DFT results

gas-phase dissociative ionization e⁻ + Ga(OH)(Me-amd)2 → Ga(Me-amd)2⁺ + OH + 2 e⁻, Me-amd: N,N'-dimethylacetamidinato; r²SCAN-D4//ωB97X-D3(BJ) (remark: not checked against measurements); thermochemical threshold Eth(0 K) 8.73 eV
As₂Se₃ (amorphous), reaction Se-Se + HF → Se-F + H-Se of one molecule with one Se-Se bond, chosen typical bond 2.37 Å, attacked Se 1×Se + 1×As, leaving Se 1×Se + 1×As at 90° to the bond; r²SCAN+rVV10 (remark: a learned potential made the glass; other bonds change too); ZPE of the transition state minus that of the free gas and the empty glass -0.06 eV
ordered Hf₀.₅Zr₀.₅O₂ [Pc], v_Zr-W_Hf complex, polar orthorhombic phase, Hf and Zr in alternate (001) planes, charge -3, spin 1/2, about C1 symmetry, nucleus: O with 1 W at 1.94 Å, 1 Zr at 2.21 Å and 1 Hf at 2.24 Å, 1.94 Å from the atom with the most spin; hybrid DFT (HSE06); Fermi contact hyperfine coupling a_iso of ¹⁷O 0.17 MHz; ¹⁷O anisotropic hfi parameter (A∥ − a)/2 -9.04 MHz; ¹⁷O quadrupolar coupling constant CQ 3.17 MHz; asymmetry of the EFG tensor 0.71; N↑ − N↓ in the atom's Voronoi cell 0.063 electrons; p-projected spin magnetization within the atom's PAW sphere 0.027 electrons
the gas-phase silylation Ni(dmap)2 + SiH2Cl2 → Ni(SiHCl2)(dmap) + Hdmap, Hdmap: 1-dimethylamino-2-propanol, dmap: 1-dimethylamino-2-propoxide; r²SCAN-D4//ωB97X-D3(BJ) (ωB97X-V for some structures) (remark: not checked against measurements); H(TS) − H(separated reactants) at 298 K for triplet step 1 of 2 48.7 kJ/mol
unsupported 6-cation-layer ZrO₂ (001) slab cleaved from the antipolar Pbca phase, Miller indices based on a 10.1 × 5.3 × 5.1 Å unit cell, unpassivated, 2 Al_Zr + 1 V_O per 53 Å² cell, Al in the surface cation layer; r²SCAN+rVV10 (remark: not checked against measurements); layer-resolved mean bond-vector change on doping, cation layer 1 from the dopant side 0.54 Å; layer-resolved mean bond-vector change on doping, cation layer 2 from the dopant side 0.17 Å; layer-resolved mean bond-vector change on doping, cation layer 3 from the dopant side 0.08 Å; layer-resolved mean bond-vector change on doping, cation layer 4 from the dopant side 0.03 Å; layer-resolved mean bond-vector change on doping, cation layer 5 from the dopant side 0.01 Å; layer-resolved mean bond-vector change on doping, cation layer 6 from the dopant side 0.01 Å
hexagonal ZnO (P63mc) in which P substitutes for 1.39% of the Zn (dopant concentration 5.9×10²⁰ cm⁻³), neutral impurities periodically arranged on sites of 3m symmetry, undoped crystal's r2SCAN cell dimensions, no spin-orbit interaction; DFT (r2SCAN) (remark: the same calculation in HSE06 missed its lab check; the Fermi level is uncertain); EF relative to the VB edge 2.593 eV; upward shift of the absorption onset energy 1.538 eV
amorphous In-Ga mixed oxide with a molar In-to-Ga ratio of 2:1, O atom (neighbours Ga at 1.88 Å (which has 5 O), In at 2.07 Å (5 O), In at 2.22 Å (6 O); 3.53 Å from the defect) at an O vacancy (charge +2; the missing O was bonded to 2 In and 1 Ga; nearest metals Ga at 2.6 Å, In at 2.6 Å, In at 2.8 Å, In at 3.2 Å and In at 3.4 Å), spectrum broadened by 1 eV, photon energies calibrated using the experimental ZnO peak; LAK with a full core hole on r²SCAN geometries (remark: not checked against measurements; a learned potential made the glass; includes a lasting rearrangement of the glass); maximum cross-section σ_max of the 1st of 4 O K-edge absorption peaks 1.05 Mb; O K-edge XAS intensity at the top of peak 2 of 4 (as a cross section) 0.60 Mb; σ_abs at the 3rd of 4 O K-edge peaks 0.64 Mb; O K-edge XAS peak cross-section (peak 4 of 4) 0.44 Mb
non-crystalline In–Ga–Zn oxide with [In]:[Ga]:[Zn] = 2:3:1, O atom (bonded to 3 In and 1 Zn at 1.94 to 2.29 Å), defect-free quenched configuration #3; HSE06 on r²SCAN geometries (remark: such values missed their lab check; a learned potential made the glass); C_Q(¹⁷O) 4.12 MHz
ordinary-density a-SiO₂ constructed with a bond-switching algorithm, reaction Si-O + H2 → Si-H + H-O of one molecule with one Si-O bond, lowest among the bonds of this kind examined; rev-vdW-DF2 on r²SCAN+rVV10 geometries (remark: the same calculation in r2SCAN+rVV10 missed its lab check on reaction energies; the glass is a bond-switching model); E(product) − E(empty glass) − E(free molecule) 0.32 eV
H_i in a-In-Hf-O (In:Hf = 5:1); DD-PBE0 + transition-state theory with r²SCAN prefactors (remark: a learned potential made the glass; the activation energy is too high, to judge by measurements on In-Ga-Zn oxides); σEa of the defect diffusion coefficient over samples, charge +1, 100 to 400 °C 0.22 eV
non-crystalline In–Ga–Zn oxide with [In]:[Ga]:[Zn] = 1:2:1, O atom (bonded to 2 Ga and 1 Zn; 3.62 Å from the defect) at an O vacancy holding one H (charge -1; as H on metal; the missing O was bonded to 1 In, 1 Ga and 1 Zn; nearest metals Ga at 1.6 Å, Zn at 1.7 Å, In at 2.5 Å, Zn at 3.2 Å and Ga at 3.2 Å); DFT (r2SCAN) (remark: such values missed their lab check; a learned potential made the glass; metals trap two of the electrons, and in HSE06 such forms are almost never as stable as charge +1); C_Q(¹⁷O) 5.59 MHz; asymmetry ηQ of the quadrupole coupling tensor 0.34
non-crystalline In–Ga–Zn oxide with [In]:[Ga]:[Zn] = 2:1:1, O atom (neighbours In at 2.05 Å (which has 4 O), In at 2.07 Å (5 O), In at 2.12 Å (5 O); 2.22 Å from the defect) at an O vacancy (charge +2; the missing O was bonded to 2 In and 2 Ga; nearest metals In at 2.2 Å, In at 2.5 Å, Ga at 2.5 Å, Ga at 2.6 Å and In at 3.0 Å); r²SCAN with half a core hole (remark: such values missed their lab check; a learned potential made the glass; includes a lasting rearrangement of the glass); O K-edge XANES onset shift (same atom, with defect minus without) 0.37 eV; ΔE_centroid (O K-edge XAS, relative to the same atom without the defect) -0.16 eV
bare NiAl(110) surface, ordered monolayer of the phosphonic acid C4H11O3P (R-PO(OH)2 → RPO3H* + ½ H2, R = butyl), 3.46 × 10¹⁴ molecules/cm², 2 per cell; rev-vdW-DF2 (remark: this kind of calculation missed its lab check; such changes were mostly too negative); work function shift relative to the uncoated surface -1.72 eV
gallium(III) nitride, Mg_Ga-Li_Ga complex, total magnetization (μB): 1 for q = 0, 2 for q = -1, metastable minimum for q = -1; hybrid DFT (HSE06) (remark: such values missed their lab check); Franck–Condon shift dFC in charge state 0, from the geometry of charge state -1 1.02 eV; SHR in charge state 0, from the geometry of charge state -1 37; effective vibrational energy ħΩ of the charge 0 state along the 0/-1 configuration coordinate 25 meV; effective vibrational energy ħΩ of the charge -1 state along the 0/-1 configuration coordinate 27 meV; emission FWHM at 0 K for hole capture in charge state -1 0.43 eV
Ge-Ge bond cleavage by F⁻ in the germanium cluster model Ge(GeH₃)(OH)F-GeH₃ in water, 3 additional explicit water molecules, 1 M etchant, associative pathway, not the lowest path found; ωB97M-V/SMD//B3LYP-D4 (remark: this method missed its lab check; rough, as a constrained structure stands in for a saddle; ωB97M-V's barriers for Ge and SiGe are far above those from measured etch rates); ΔG‡(25 °C, largest rise from reactants or any earlier minimum) 123.1 kJ/mol
solution-phase oxidation by ClO⁻ of the Ge–Si linkage in GeH₂(OH)–SiH₃ (a cluster mimicking SiGe, with water as solvent), 3 additional explicit water molecules, 1 M etchant, stepwise oxidation; ωB97M-V/SMD//B3LYP-D4 (remark: this method missed its lab check; the change with temperature is unreliable; only the oxidant's O transfer was searched, and its Cl transfer may be much faster; ωB97M-V's barriers for Ge and SiGe are far above those from measured etch rates); ΔG‡(80 °C, largest rise from reactants or any earlier minimum) 56.3 kJ/mol; log10 of the per-bond transition state theory rate in s⁻¹ at 80 °C in 1 M etchant 4.5
a-SiBCN (8 at.% H, Si₂₈B₂₄N₅₄C₈H₁₀ supercell), reaction Si-N + HBr → Si-Br + H-N of one molecule with one Si-N bond, one representative bond, d(Si–N) = 1.69 Å, attacked Si bound to 3 N + 1 C, leaving N to 1 H + 2 Si, angles to the bond at N = 110°, 123°; PBE0-D3(BJ) on r²SCAN+rVV10 geometries (remark: the same calculation in r2SCAN+rVV10 missed its lab check on reaction energies; the glass is a bond-switching model; other bonds change too; this glass's gap and easiest reactions may be those of defects; the molecule splits at another bond first); E(product) − E(empty glass) − E(free molecule) 3.22 eV
Pt atom inserted into amorphous Si₃N₄, charge +2, Fermi level at the gap centre, ⟨lowest-energy site⟩ averaged over the simulation cells; r²SCAN+rVV10 on r²SCAN geometries (remark: not checked against measurements; a learned potential made the glass; the guest binds to a flaw of the glass in some cells); formation energy in the Pt-rich limit (bulk Pt reference) 3.46 eV; insertion energy relative to an isolated Pt atom -2.65 eV
dissociation of adsorbed CH₃CH₂CH₂ into adsorbed CH₃CHCH₂ and H on Ir(100); rev-vdW-DF2; C-H bond length in the transition state (breaking bond) 1.47 Å; magnitude of the imaginary vibrational wavenumber at the saddle point, slab kept rigid 772 1/cm; Q_ads^TS (Bader, net) 0.00 e; change in forward activation energy on including zero-point energy -0.11 eV
bare Al(111), surface Al atom (bonded to 6 Al, and to F of the adsorbate; 0.3 Å above the adsorbate-free surface's top heavy atom) beside reacted MoF6 (split into F4Mo (on Al) and 2 × F (on Al)), coverage 0.91 per nm²; r²SCAN+rVV10 (remark: other products may be lower); min. Al-Al bond distance 2.80 Å; longest Al-Al bond distance 2.89 Å; Al(surface)-F(adsorbate) bond distance 1.68 Å
chlorine transfer to the surface (AlCl₃* → AlCl₂* + Cl*) on θ-CuAl₂(001) with Al termination and an initial I adatom density of 6.8 nm⁻², surface cell area 1.46 nm²; optB88-vdW//rev-vdW-DF2 (remark: the same calculation in rev-vdW-DF2 missed its lab check on clean surfaces' barriers; the surface itself rearranges; the saddle has no imaginary mode on a rigid slab; the layer rearranges into a higher form than its reference, and a lower one may exist); activation energy (Ea) relative to the adsorbed reactant state 1.04 eV
amorphous InGaZnO4 with 6.9 OH per nm², reaction O-H* + InMe2(dmp) → O-InMe(dmp)* + CH4 (first ligand exchange; dmp = 3-dimethylaminopropyl), 1.16 nm² cell; r²SCAN+rVV10 (remark: one patch of a glass that a learned potential made); ε_HOMO of the product slab relative to the vacuum level after removal of any volatile product -5.29 eV; post-reaction slab LUMO (vs. vacuum, any volatile product removed) -3.45 eV; change in outward dipole moment per cell from the pre-reaction to the post-reaction surface (any gaseous product removed) 0.36 e Å
reaction MoHCp(CO)3* → MoHCp(CO)2* + CO* on Mo(110) precovered with 9.1 CO per nm², surface cell area 1.75 nm²; r²SCAN+rVV10//rev-vdW-DF2 (remark: the same calculation in rev-vdW-DF2 missed its lab check on clean surfaces' barriers; the saddle has no imaginary mode on a rigid slab); activation energy (Ea) relative to the adsorbed reactant state 0.06 eV; transition-state energy relative to that on the clean surface, both referenced to the gas phase 1.44 eV
gas-phase reaction ZrCpCl3 → ZrCpCl2 + Cl; a collision-limit estimate on r²SCAN-D4//PBE0-D3(BJ) (remark: not checked against measurements); log10 k∞ (s⁻¹), upper bound, 200 °C -34.1; log10 k∞ (s⁻¹), upper bound, 300 °C -25.3; log10 k∞ (s⁻¹), upper bound, 400 °C -19.0